Computed values

According to r2SCAN meta-GGA, C segregants at the asymmetric 52.2° Σ75 (3 -4 0)/(2 -11 10) grain boundary in fcc Ir (lowest arrangement found, 3.61 solute atoms per nm²) (remark: not checked against measurements) has a segregation energy from its most stable site in bulk Ir, mean per solute atom (negative if bound) of -1.93 eV.